Calculated properties

| compound | case | theory | Pt–F distance (bond broken in the reaction) [angstrom] | Mayer bond order (MBO) of the Pt–F bond cleaved during the reaction | Si–H distance (bond broken in the reaction) [angstrom] | Mayer bond order (MBO) of the Si–H bond cleaved during the reaction | Pt-H bond distance (bond that forms during the reaction) [angstrom] | Mayer bond order of the Pt–H bond formed in the reaction |
|---|---|---|---|---|---|---|---|---|
| reactant adduct in the vapor-phase ligand-exchange step PtF6 + SiH2Cl2 → PtHF5 + SiHCl2F | spin triplet | ωB97X-D3(BJ) | 1.86 | 0.85 | 1.47 | 0.94 | 3.95 | 0.00 |